Simulation summary

formula & system & functional & remark & result \\
\hline
amorphous HfO$_2$ (6.7 OH·nm⁻²) following chemisorption of Mo(cht)(CO)$_3$ as Mo(cht)(CO)$_2$* + CO & reaction Mo(cht)(CO)2* + H2 → MoH(cht)(CO)2* + H* (with that H on an atom that held the fragment, with further changes of bonds), surface cell area 1.19 nm² & optB88-vdW//r2SCAN+rVV10 & not checked against measurements; one patch of a glass that a learned potential made; other bonds change too; the precursor's own reaction is doubtful; the reference surface relaxed to a lower form; the surface rearranged as it relaxed & reaction energy (from the separated reactants to the adsorbed products) 0.41 eV \\
2×1 reconstruction of Si(100) with one OH and one H coadsorbed on each dimer and OH at the same end of every dimer in a row & reaction O-[C3H9Si]* + HfCl4 → O-HfCl3* + [C3H9Si]Cl at a full inhibitor layer of (dimethylamino)trimethylsilane (bound by SiMe3(NMe2) + H* → SiC3H9* + C2H7N; 3.4 per nm²), less one molecule per cell,, surface cell area 1.18 nm², p = 10 Pa & transition-state theory on rev-vdW-DF2//r2SCAN+rVV10 & not checked against measurements; with estimated vibrations & log10 of the rate constant of the reaction from the adsorbed state in s⁻¹ (250 °C) -6.4 \\
bare Cu(111) & reaction [C6H6N]* + Hf(MeCp)2Me(OMe) → Me* + [C6H6N]Hf(MeCp)2(OMe) (Hf(MeCp)2Me(OMe) = methoxo(methyl)bis(methylcyclopentadienyl)hafnium) at a full inhibitor layer of aniline (bound by aniline → C6H6N* + ½ H2; 5.4 per nm²), less one molecule per cell,, 1.48 nm² cell, gas at 10 Pa & transition-state theory on r2SCAN+rVV10 & not checked against measurements; a surface atom is drawn up, over an unknown barrier; from a constrained structure, not a true saddle; the separated products may be too high; the top may be a constrained point on the way into the layer; with estimated vibrations & log10 of the net rate per site in s⁻¹, ignoring competing reactions (150 °C) -24.3; log10 of the net rate per site in s⁻¹, ignoring competing reactions (250 °C) -20.3; log10 of the net rate per site in s⁻¹, ignoring competing reactions (350 °C) -17.6 \\
amorphous Al$_2$O$_3$ with 7.2×10¹⁴ OH/cm² & (cyclopentadienyl)indium adsorbed on a full inhibitor layer of aniline (bound by aniline + OH* → C6H6N* + H2O; 4.5 per nm²), surface cell area 1.11 nm² & transition-state theory on optB88-vdW//r2SCAN+rVV10 & not checked against measurements; one patch of a glass that a learned potential made; the slab has a lower form; with estimated vibrations & log10 of the rate constant of molecular desorption in s⁻¹ (150 °C) 12.2; log10 of the rate constant of molecular desorption in s⁻¹ (250 °C) 13.0 \\
TiN (100), bare & reaction [C6H6N]* + Ru(acac)2(CO)2 → [C6H6N]Ru(acac)2(CO)* + CO (Ru(acac)2(CO)2 = bis(acetylacetonato)dicarbonylruthenium) at a full inhibitor layer of aniline (bound by aniline → C6H6N* + ½ H2; 4.5 per nm²), less one molecule per cell,, surface cell area 1.78 nm², p = 10 Pa & transition-state theory on optB88-vdW//r2SCAN+rVV10 & not checked against measurements; with estimated vibrations & Arrhenius activation energy of the reaction from the adsorbed state (250 °C) 2.52 eV; log10 of the rate constant of the reaction from the adsorbed state in s⁻¹ (250 °C) -14.6; log10 of the reverse rate constant in s⁻¹ (250 °C) 7.0; log10 of the reaction probability per collision (250 °C) -24.3 \\
β-Si3N4(0001) with 6.0 OH and 6.0 NH per nm², carrying the product of O-H* + MoCp2H2 → O-MoH(C5H5)2* + H2 & reaction MoH(C5H5)2* + H2 → MoH2(C5H5)* + CpH, surface cell area 1.50 nm² & rev-vdW-DF2//r2SCAN+rVV10 & not checked against measurements; the slab has a lower form & activation barrier (from the adsorbed state) 2.04 eV; transition-state energy (relative to the separated reactants) 1.97 eV; reaction energy (from the separated reactants to the separated products) 1.53 eV \\
bare (0001) face of cobalt & bis(acetylacetonato)dicarbonylruthenium adsorbed, surface cell area 1.47 nm² & r2SCAN+rVV10 & crowded by its periodic images; the adsorbed molecule has a nearly broken bond & molecular adsorption energy (negative if bound) -2.32 eV \\
bare (110) face of tungsten & reaction Hf(NMe2)4 → C8H23HfN4* + H* (by C-H scission; Hf(NMe2)4 = tetrakis(dimethylamido)hafnium) at a full inhibitor layer of CF3C2H4SH (bound by CF3C2H4SH → C3H4SF3* + ½ H2; 6.1 per nm²), less one molecule per cell,, surface cell area 1.48 nm², p = 10 Pa & transition-state theory on r2SCAN+rVV10 & not checked against measurements; the reference layer relaxed to a lower form; with estimated vibrations & Arrhenius activation energy of the reaction from the adsorbed state (250 °C) 2.30 eV; log10 of the prefactor of the reaction from the adsorbed state in s⁻¹ (250 °C) 8.5; log10 of the rate constant of the reaction from the adsorbed state in s⁻¹ (250 °C) -13.6; log10 of the reverse rate constant in s⁻¹ (250 °C) -2.9; log10 of the reaction probability per collision (250 °C) -27.7 \\
bare (0001) face of ruthenium & H2 adsorbed on a full inhibitor layer of isopropanol (bound by iPrOH → C3H7O* + ½ H2; 3.8 per nm²), surface cell area 1.57 nm² & rev-vdW-DF2//r2SCAN+rVV10 & r2SCAN+rVV10 missed its lab check on layers' densities and losses; the adsorbed molecule has a nearly broken bond & molecular adsorption energy (negative if bound) -0.27 eV \\
amorphous SiO2 with 4.1 Si-CH3 per nm² & reaction Hf(NEtMe)4 → Hf(NEtMe)3* + NEtMe* (opening one of the surface's Si-O bonds; Hf(NEtMe)4 = tetrakis(ethylmethylamido)hafnium), 1.45 nm² cell & rev-vdW-DF2//r2SCAN+rVV10 & r2SCAN+rVV10 missed its lab check on barriers; a lower path may exist; may include the release of crowding strain; one patch of a glass that a learned potential made; the saddle covers only part of the step; the slab may have a lower form & activation barrier (from the adsorbed state) 1.69 eV; transition-state energy (relative to the separated reactants) 0.91 eV \\
amorphous Si2N2O with 1.7 NH2, 3.4 OH and 3.4 NH per nm² & reaction N-H* + Ru(EtCp)2 → N-Ru(EtCp)* + EtCpH (Ru(EtCp)2 = bis(ethylcyclopentadienyl)ruthenium) at a full inhibitor layer of (dimethylamino)trimethylsilane (bound by SiMe3(NMe2) + H* → SiC3H9* + C2H7N; 2.5 per nm²), 1.18 nm² cell & r2SCAN+rVV10 & not checked against measurements; its edge-sharing tetrahedra may be unusually reactive; one patch of a glass that a learned potential made; the slab has a lower form & reaction energy (from the separated reactants to the adsorbed products) 2.34 eV; reaction energy (from the separated reactants to the separated products) 2.87 eV \\
amorphous Ta2O5 with 4.7 OH per nm², carrying the product of O-H* + Ru(EtCp)(dmpd) → O-Ru(EtCp)* + Hdmpd & reaction Ru(EtCp)* + H2 → RuH(EtCp)* + H* (with that H on an atom that held the fragment), 1.27 nm² cell & r2SCAN+rVV10 & not checked against measurements; a bond of the adsorbed molecule is much longer than in the gas; one patch of a glass that a learned potential made; the precursor's own reaction is doubtful; the slab has a lower form & activation barrier (from the adsorbed state) 1.20 eV \\